Simulation summary

Within r2SCAN, a Zn atom (bonded to 3 O and 1 H; to 4 O without the defect; 1.56 Å from the defect) at an O vacancy holding one H (charge -1; as H on metal; the missing O was bonded to 2 Ga and 1 Zn; nearest metals Zn at 1.6 Å, Ga at 1.8 Å, Zn at 3.0 Å, Ga at 3.2 Å and Zn at 3.3 Å) in amorphous Ga-Zn mixed oxide with a molar Ga-to-Zn ratio of 1:2 (remark: such values missed their lab check; a learned potential made the glass; metals trap two of the electrons, and in HSE06 such forms are almost never as stable as charge +1) is found to have a C_Q (e²qQ/h) of ⁶⁷Zn of -18.3 MHz and an electric-field-gradient (EFG) asymmetry η of 0.23.
A Zn atom (neighbours O at 1.96, 1.97 and 1.98 Å; H at 1.69 Å; nearest metal Ga at 3.27 Å; 1.69 Å from the defect) at interstitial H (charge -1; as H on metal; nearest metals Zn at 1.7 Å, Zn at 2.1 Å, Ga at 2.5 Å, In at 3.2 Å and Zn at 3.4 Å) in a-In–Ga–Zn–O with cation ratio In:Ga:Zn = 1:3:2 was studied in LAK on r2SCAN geometries (remark: such values missed their lab check; a learned potential made the glass; usually not the lowest form at this charge), where its C_Q (e²qQ/h) of ⁶⁷Zn equals 6.3 MHz and its electric-field-gradient (EFG) asymmetry η equals 0.72.
Within HSE06 on r2SCAN geometries, a Zn atom (neighbours O at 1.85, 1.89 and 1.90 Å; nearest metal Ga at 2.88 Å; 2.46 Å from the defect) at an O vacancy (charge +2; the missing O was bonded to 1 In, 1 Ga and 1 Zn; nearest metals In at 2.4 Å, Zn at 2.5 Å, Ga at 3.0 Å, Ga at 3.4 Å and Zn at 3.8 Å) in low-density amorphous InGaZnO4 (4.75 g/cm³) (remark: such values missed their lab check; a learned potential made the glass; includes a lasting rearrangement of the glass) is found to have a C_Q (e²qQ/h) of ⁶⁷Zn of 54.4 MHz and an electric-field-gradient (EFG) asymmetry η of 0.17.
A Zn atom (bonded to 4 O; 3.91 Å from the defect) at an O vacancy holding one H (charge -1; as H on metal; the missing O was bonded to 1 In, 2 Ga and 1 Zn; nearest metals Ga at 1.3 Å, In at 1.7 Å, Zn at 2.7 Å, Ga at 3.1 Å and Zn at 3.3 Å) in a-In–Ga–Zn–O with cation ratio In:Ga:Zn = 2:1:3 was studied in HSE06 on r2SCAN geometries (remark: such values missed their lab check; a learned potential made the glass; metals trap two of the electrons, and in HSE06 such forms are almost never as stable as charge +1), where its C_Q (e²qQ/h) of ⁶⁷Zn equals 38.8 MHz.
A Zn atom (bonded to 4 O; 3.98 Å from the defect) at interstitial H (charge +1; as a hydroxyl; nearest metals In at 2.7 Å, Ga at 2.9 Å, In at 2.9 Å, Ga at 3.2 Å and Ga at 3.3 Å) in amorphous In-Ga-Zn oxide (In:Ga:Zn = 1:2:1) was studied in LAK on r2SCAN geometries (remark: such values missed their lab check; a learned potential made the glass; includes a lasting rearrangement of the glass; the sign means little, as η is near 1), where its C_Q (e²qQ/h) of ⁶⁷Zn equals 13.3 MHz.
Within r2SCAN, a Zn atom (bonded to 5 O; to 4 O without the defect; 3.89 Å from the defect) at an O vacancy holding one H (charge +1; as H on metal; the missing O was bonded to 1 In, 1 Ga and 2 Zn; nearest metals Zn at 1.9 Å, Ga at 1.9 Å, In at 2.2 Å, Zn at 2.4 Å and In at 3.4 Å) in amorphous In-Ga-Zn oxide (In:Ga:Zn = 1:1:2) (remark: such values missed their lab check; a learned potential made the glass) is found to have a C_Q (e²qQ/h) of ⁶⁷Zn of 15.6 MHz and an electric-field-gradient (EFG) asymmetry η of 0.12.
A Zn atom (bonded to 4 O at 1.92 to 2.14 Å) in a-In–Ga–Zn–O with cation ratio In:Ga:Zn = 1:1:4 (defect-free quenched configuration #3) was studied in LAK on r2SCAN geometries (remark: such values missed their lab check; a learned potential made the glass), where its C_Q (e²qQ/h) of ⁶⁷Zn equals -23.0 MHz.
Within r2SCAN, a Zn atom (bonded to 4 O at 1.97 to 2.10 Å) in amorphous In-Zn oxide (In:Zn = 1:3) (defect-free, quenched sample 3) (remark: such values missed their lab check; a learned potential made the glass) is found to have a C_Q (e²qQ/h) of ⁶⁷Zn of 16.3 MHz and an electric-field-gradient (EFG) asymmetry η of 0.17.
A Zn atom (bonded to 5 O; 3.75 Å from the defect) at interstitial H (charge -1; as a hydroxyl; nearest metals In at 2.4 Å, In at 2.5 Å, Ga at 2.6 Å, Zn at 2.7 Å and Zn at 2.8 Å) in a-In–Ga–Zn–O with cation ratio In:Ga:Zn = 3:1:2 was studied in HSE06 on r2SCAN geometries (remark: such values missed their lab check; a learned potential made the glass; metals trap two of the electrons, and in HSE06 such forms are almost never as stable as charge +1; the sign means little, as η is near 1), where its C_Q (e²qQ/h) of ⁶⁷Zn equals 6.7 MHz.
A Zn atom (bonded to 4 O; 3.11 Å from the defect) at an O vacancy holding one H (charge -1; as H on metal; the missing O was bonded to 3 In; nearest metals In at 1.7 Å, In at 2.1 Å, In at 2.3 Å, Ga at 3.0 Å and Zn at 3.1 Å) in amorphous In-Ga-Zn oxide (In:Ga:Zn = 4:2:3) was studied in r2SCAN (remark: such values missed their lab check; a learned potential made the glass; it may ionize in a larger cell; metals trap two of the electrons, and in HSE06 such forms are almost never as stable as charge +1), where its C_Q (e²qQ/h) of ⁶⁷Zn equals 25.1 MHz and its electric-field-gradient (EFG) asymmetry η equals 0.27.
A Zn atom (bonded to 4 O; 3.16 Å from the defect) at an O vacancy holding one H (charge -1; as H on metal; the missing O was bonded to 1 In, 1 Ga and 1 Zn; nearest metals Ga at 1.6 Å, In at 2.2 Å, Zn at 2.9 Å, In at 3.3 Å and In at 3.5 Å) in a-In–Ga–Zn–O with cation ratio In:Ga:Zn = 5:1:6 was studied in HSE06 on r2SCAN geometries (remark: such values missed their lab check; a learned potential made the glass; it may ionize in a larger cell; metals trap two of the electrons, and in HSE06 such forms are almost never as stable as charge +1; the sign means little, as η is near 1), where its C_Q (e²qQ/h) of ⁶⁷Zn equals 11.0 MHz.
Within r2SCAN, a Zn atom (bonded to 4 O; 3.78 Å from the defect) at interstitial H (charge -1; as H on metal; nearest metals Zn at 1.7 Å, Zn at 1.8 Å, Zn at 2.6 Å, Zn at 3.3 Å and Zn at 3.3 Å) in amorphous Ga-Zn mixed oxide with a molar Ga-to-Zn ratio of 1:5 (remark: such values missed their lab check; a learned potential made the glass; usually not the lowest form at this charge) is found to have a C_Q (e²qQ/h) of ⁶⁷Zn of 21.7 MHz and an electric-field-gradient (EFG) asymmetry η of 0.30.